Calculated properties

PrGeSi (space group Imma) / DFT-r2SCAN / formation energy -0.65 eV/atom
CuGaGeTe4 (space group I-4) / r²SCAN+rVV10 / lattice thermal conductivity in its best direction at 300 K by the Boltzmann equation in r2SCAN 5.12 W/(m K)
TlFeMo2O8 (space group Pnma) / r²SCAN+U / calculated band gap 2.87 eV
LaIrGe2 (space group Cmcm) / DFT-r2SCAN / volume 20.9 Å³/atom
CaFe2O4-type SrY2O4 / DFT-HSE06 / formation energy -3.44 eV/atom
Pd5P2 (space group C2/c) / DFT-r2SCAN / coherence length without defects in r2SCAN 551 nm / London penetration depth without defects in r2SCAN 87 nm / product of λ and the phonons' mean square energy in r2SCAN 123 meV² / logarithmic mean energy of the phonons that couple 9.0 meV
Mn3Co4Ge (space group R-3m) / r²SCAN, harmonic / lowest optical phonon at Γ (negative if imaginary) by r2SCAN 160 cm⁻¹ / highest phonon at Γ without the LO shift by r2SCAN 287 cm⁻¹ / lowest phonon among the waves that double the cell (negative if imaginary) by r2SCAN 83 cm⁻¹ / most imaginary phonon (negative, or 0 if there is none) by r2SCAN 0 cm⁻¹ / top of the phonon spectrum by r2SCAN 317 cm⁻¹ / mean phonon frequency by r2SCAN 227 cm⁻¹
Ca3BiI3 (space group Pm-3m) / G0W0 with spin-orbit coupling / calculated band gap 2.39 eV
TlV3O8 (space group P21/m) / r²SCAN, from the elastic constants / longitudinal sound speed of a polycrystal 3.25 km/s / shear sound speed of a polycrystal 1.75 km/s / Debye temperature from the elastic constants 220 K
mu-Ta7Ni6 / DFT-r2SCAN / formation energy -0.27 eV/atom
BiTeCl (space group P63mc) / r²SCAN+rVV10 / volume 33.0 Å³/atom
B2 MgAg (space group Pm-3m) / DFT-r2SCAN / resistivity at 300 K of a square wire 8 nm wide in r2SCAN, with any correction for spin-orbit coupling 12.7 μΩ cm / Drude lifetime of the electrons at 300 K in r2SCAN, with any correction for spin-orbit coupling 17.6 fs / phonon-limited resistivity at 77 K by Ziman's formula in r2SCAN, with any correction for spin-orbit coupling 0.72 μΩ cm / plasma energy in r2SCAN, with any correction for spin-orbit coupling 8.63 eV / rise of the phonon-limited resistivity with temperature at 300 K in r2SCAN, with any correction for spin-orbit coupling 0.353 % per K / ratio of the highest to the lowest resistivity by direction 1.00
Sb3Te (space group Cmcm), (112) surface / r²SCAN+rVV10 / work function 4.42 eV
Nd5GeSe4 (space group I4/m), (110)-oriented surface / DFT-r2SCAN / surface energy 0.77 J/m2
Sn2O(PO4)2 (space group C2/m) / DFT-r2SCAN / electronic permittivity by r2SCAN 3.03
CaPdPb (space group P-62m), (10-11)-oriented surface / DFT-r2SCAN / surface energy 0.82 J/m2
HfNb2Mo (space group Immm) / r²SCAN+rVV10 / density 10.57 g/cm³ / energy above competing phases 19 meV/atom / cohesive energy 6.61 eV/atom / states at Fermi level 1.01 per eV per atom
CaBi4S7 (space group Cm) / r²SCAN+rVV10 / density 5.94 g/cm³ / energy above competing phases 24 meV/atom / cohesive energy 3.60 eV/atom
SrCa3O4 (space group Cmmm), (021)-oriented surface / DFT-r2SCAN / ionization energy 4.02 eV
W3Si4 (space group I4/mmm) / DFT-PBEsol / resistivity at 300 K of a square wire 8 nm wide 38.8 μΩ cm
Ca3LaCr2Ti2O12 (space group P1) / r²SCAN+U (remark: the crystal is unstable) / energy given off in reacting with ice 1.38 eV per molecule
Li2EuGeSe4 (space group I-42m) / DFT-r2SCAN / volume 23.7 Å³/atom
HgGa4As4S (space group Cm) / DFT-HSE06 / formation energy -0.43 eV/atom
As2SeS2 (space group P21/c) / r²SCAN+rVV10 / shear modulus 15 GPa / Young's modulus 37 GPa